First-principles data

We ran r2SCAN+rVV10 on the (013) facet of Sr3PtBi2 [No. 62] and found that its surface energy is 0.64 J/m². When CsNaHf2Ta32Bi4 [P4mm] is calculated with r2SCAN+rVV10, the mean surface energy of the equilibrium shape is 0.45 J/m², the share of the equilibrium shape on its main form of face is 85 %, the flatness of the equilibrium shape is 10.60, the elongation of the equilibrium shape is 1 and the sphericity of the equilibrium shape is 0.42. When scheelite-type barium molybdate [No. 88] is calculated with derived from HSE06, and from the study of self-trapping (r2SCAN, with the carrier's self-interaction removed), with any spin-orbit correction, the computed band gap, with any spin-orbit shift, less the depth of the self-trapped hole's level is 3.46 eV. We ran HSE on ZnBe2O3 [No. 36] and found that its computed least direct gap is 5.77 eV.